DFT results

* an adlayer of atomic I on Si/Ti-terminated Ti5Si3(0001), 1.44 nm² cell: harmonic free energies on r²SCAN+rVV10//rev-vdW-DF2 (remark: not checked against measurements; rough, and ignores reactions) equilibrium coverage (200 °C, under 10 Pa of I2) 6.3 per nm², equilibrium coverage (300 °C, under 10 Pa of I2) 6.3 per nm², equilibrium coverage (400 °C, under 10 Pa of I2) 6.3 per nm²
* atomic F adsorbed on bare anatase TiO2(001), coverage 0.78 per nm²: r²SCAN+rVV10 (remark: the real surface's reconstruction is left out; a bond of the surface opens) deformation energy of the surface 2.06 eV, interaction energy of the deformed adsorbate and surface -5.18 eV, nonlocal dispersion term of the adsorption energy -0.02 eV, zero-point energy change on adsorption 0.06 eV, highest harmonic wavenumber of the adsorbate 701 cm-1
* amorphous In-Zn-O with In:Zn = 1:2, Zn atom (bonded to 4 O and 1 H; to 5 O without the defect; 1.98 Å from the defect) at an O vacancy holding one H (charge -1; as H on metal; the missing O was bonded to 1 In and 2 Zn; nearest metals Zn at 1.8 Å, Zn at 2.0 Å, In at 2.2 Å, In at 3.2 Å and Zn at 3.3 Å): r²SCAN (remark: not checked against measurements; a learned potential made the glass; it may ionize in a larger cell; metals trap two of the electrons, and in HSE06 such forms are almost never as stable as charge +1; without the cell's charged background, about 0.2 eV higher per unit of positive charge; with the core hole its sign may differ) initial-state Zn 1s binding-energy shift (relative to its element's mean in the defect-free film) 0.57 eV, initial-state Zn 1s binding-energy shift (relative to the same atom without the defect) 0.91 eV
* gas-phase reaction Hf(OMe)4 → HfH(OMe)3 + HCHO: r²SCAN-D4//PBE0-D3(BJ) (remark: not checked against measurements) reaction enthalpy at 298 K 253.3 kJ/mol
* a shorted capacitor of tetragonal (P4mm) PbTiO3 (001) between Pt(001) electrodes, 17 cation planes thick, ending in PbO, fcc Pt strained to fit the film, abrupt single-domain model, with Ca in place of all the outermost cations at its top interface, polarized away from the top interface: HSE06 band edges on the r²SCAN+rVV10 line-up (remark: this method missed its lab check) electron barrier (interface that the polarization points away from) 2.06 eV, electron barrier (interface that the polarization points toward) 1.48 eV, hole barrier (interface that the polarization points away from) 0.85 eV, hole barrier (interface that the polarization points toward) 1.42 eV
* W (Im-3m), In migration by the vacancy mechanism, path: the lowest for long-range travel, on W's site, paired with a vacancy of W: RPBE migration barrier 2.00 eV
* ZrO2:Ge (9.38 cat%) in the monoclinic P21/c phase, stress-free, one quasi-random Zr29Ge3O64 cell: r²SCAN (remark: not checked against measurements) shortest edge of the pseudocubic cell 5.125 Å, middle edge of the pseudocubic cell 5.137 Å, longest edge of the pseudocubic cell 5.386 Å
* N-intercalated hcp Ru(0001) / hcp Ru(0001) junction at 3.5 N atoms per nm², listed from the bottom up, close-packed rows parallel: r²SCAN + Landauer transport (remark: this method missed its lab check on sharp joins of pure metals; an idealized interface) specific resistance 0.474 fΩ m², mean electron reflection probability 44.6 %, Landauer conductance per area 0.9403 ×10¹⁵ S/m²
* an O vacancy in a stack of amorphous Ta2O5 between TiN(001) electrodes with 5.2 more O per nm², 10.5 Å from the electrode's outer plane at interface 1, in the amorphous Ta2O5, at a site bonded to 2 Ta, 8.6×10¹³ per cm²: LAK (remark: one site in one model) charge state at the electrode's Fermi level 2 e, number of Bader electrons that the electrode gains from the defect 0.60
* CuAu-I ordered InGaAs2 (P-4m2, No. 115), gallium-on-arsenic antisite defect (GaAs), an ordered alloy, in its lowest form at each charge: HSE06 (remark: not checked against measurements) change in formation energy at a hydrostatic volume change of -1.5% (charge 0) 8 meV, change in formation energy at a hydrostatic volume change of +1.5% (charge 0) -13 meV, change in formation energy at -2% biaxial strain in the (001) plane (charge 0) -194 meV, change in formation energy at +2% biaxial strain in the (001) plane (charge 0) 134 meV, change in formation energy at -1% strain under uniaxial stress along [100] of the tetragonal cell in the most favourable orientation (charge 0) -133 meV, change in formation energy at +1% strain under uniaxial stress along [100] of the tetragonal cell in the most favourable orientation (charge 0) -44 meV
* ClF3 adsorbed on α-cristobalite SiO2(101) with 4.9 single silanols per nm², coverage 0.61 per nm², reacted: split into OHF2Cl (with OH from the surface, unbound) and F (on Si), 1 Cl-F bond opened: HSE06-D3//r²SCAN+rVV10 (remark: the same calculation in r2SCAN+rVV10 missed its lab check; other products may be lower) reactive adsorption energy from the gas (negative if exothermic) -1.01 eV
* amorphous InGaZnO4 (a-InGaZnO4), Zn atom (bonded to 4 O; 3.55 Å from the defect) at an O vacancy (charge 0; the missing O was bonded to 3 In and 1 Zn; nearest metals Zn at 1.6 Å, In at 2.0 Å, In at 2.3 Å, In at 2.5 Å and Zn at 3.0 Å): HSE06 on r²SCAN geometries (remark: such values missed their lab check; a learned potential made the glass) quadrupole coupling C_Q of ⁶⁷Zn -13.4 MHz
* H-loss channel forming As(OH)⁻ in DEA to gaseous AsH(OH): PBE0-D3(BJ)//ωB97X-D3(BJ) (remark: not checked against measurements) thermochemical threshold energy at 0 K 2.00 eV
* InAs (F-43m) with Se on 6.25% of the As sites (1.1×10²¹ cm⁻³), periodic array of neutral dopants, at the undoped r2SCAN+rVV10 lattice, no spin-orbit coupling: LAK on r²SCAN geometries (remark: not checked against measurements) number of free electrons per dopant 1
* the Al adatom on Al/Cu-terminated D513 Cu2Al3(10-10), ideal cut, lowest-energy termination: PBEsol (remark: the same calculation in r2SCAN missed its lab check on pure metals' adatoms; this ideal face wouldn't be stable in equilibrium) migration barrier (along [010]) 1.13 eV, migration barrier (across [010]) 0.70 eV
* gaseous CN⁺, triplet, cation of: cyano radical: ωB97M-V//ωB97X-D3(BJ) (remark: the singlet is spin-contaminated, so the true gap is probably about twice this) electronic energy of the singlet relative to the triplet 0.38 eV
* aqueous-phase ligand exchange [Ag(H2O)4]⁺ + C3H2O4²⁻ → [Ag(C3H2O4)(H2O)]⁻ + 3 H2O, ligand, in any protonation state: malonate: ωB97M-V/SMD//B3LYP-D4 with 12 explicit outer waters (remark: this method missed its lab check; the method's mean absolute error on like measurements is 1.8 log units) log10 of the binding constant at 25 °C -0.1, standard Gibbs energy of reaction at 25 °C 0.7 kJ/mol
* an extra H atom in amorphous Pd78Cu6Si16, mean over cells, without zero-point energy: RPBE on rescaled r²SCAN geometries (remark: the same calculation in r2SCAN missed its lab check on diffusion barriers; for H in metallic glasses such barriers are mostly above the measured ones; a learned potential made the glass) activation energy of permeation (per atom, from H2 gas) 0.23 eV
* monoclinic hafnia (P2_1/c, No. 14), interstitial nitrogen (N_{i}), in its lowest form at each charge: HSE06 (remark: the supercell may bias an open shell's anisotropy; not checked against measurements) transition level above the valence band top at a hydrostatic volume change of -1.5% (+2/+1) 1.973 eV, transition level above the valence band top at a hydrostatic volume change of +1.5% (+2/+1) 2.069 eV, transition level above the valence band top at -2% biaxial strain in the (001) plane (+2/+1) 2.026 eV, transition level above the valence band top at +2% biaxial strain in the (001) plane (+2/+1) 2.076 eV, transition level above the valence band top at -1% strain under uniaxial stress along [100] (+2/+1) 2.015 eV, transition level above the valence band top at +1% strain under uniaxial stress along [100] (+2/+1) 2.012 eV
* amorphous mixed oxide of indium, gallium and zinc in the atomic proportions 1:3:2, O atom (bonded to 1 In, 1 Ga and 1 Zn; 3.25 Å from the defect) at interstitial H (charge +1; as a hydroxyl; nearest metals Ga at 2.3 Å, Zn at 2.4 Å, Zn at 2.7 Å, Zn at 2.7 Å and Ga at 3.2 Å): r²SCAN (remark: such values missed their lab check; a learned potential made the glass) quadrupole coupling C_Q of ¹⁷O 5.29 MHz, field-gradient asymmetry η 0.20
* Si(100)-(2×1), with one H on each dimer atom, band of the bend of SiH bonded to three Si (2 modes per cell) at the reacting site before the step Si-H* + HfCl4 → Si-Cl* + HfHCl3, 1.2 nm² cell: PBEsol (remark: not checked against measurements) infrared intensity (per cell, field normal to the surface) 0.2 km/mol
* hexagonal gallium(III) nitride, cerium substituting for gallium (CeGa): HSE06 (remark: not checked against measurements) highest stable charge 1 e, lowest stable charge 0.00 e
* adsorbate-free Rh (111) facet, F atom (bonded to C; F-C 1.38 Å; one of 2 alike) of intact adsorbed hexafluorobutadiene, coverage 1.01 per nm²: r²SCAN ΔSCF on r²SCAN+rVV10 geometries (remark: not checked against measurements) core-level F 1s binding-energy shift (relative to F bonded to C in gaseous C4F6, 1.35 Å from its heavy neighbour, after adding the adsorbate-free surface's work function) -3.96 eV, initial-state part of the F 1s shift (relative to F bonded to C in gaseous C4F6, 1.35 Å from its heavy neighbour, after adding the adsorbate-free surface's work function) -0.98 eV, final-state (screening) part of the F 1s shift (relative to F bonded to C in gaseous C4F6, 1.35 Å from its heavy neighbour, after adding the adsorbate-free surface's work function) -2.98 eV
* amorphous In-Zn-O with In:Zn = 1:3, In atom (bonded to 5 O; 3.49 Å from the defect) at an O vacancy holding one H (charge -1; as H on metal; the missing O was bonded to 1 In and 3 Zn; nearest metals Zn at 1.5 Å, Zn at 2.0 Å, Zn at 2.1 Å, In at 2.1 Å and In at 3.5 Å): LAK on r²SCAN geometries (remark: such values missed their lab check, which had only other elements; a learned potential made the glass; it may ionize in a larger cell; metals trap two of the electrons, and in HSE06 such forms are almost never as stable as charge +1) quadrupole coupling C_Q of ¹¹⁵In -161 MHz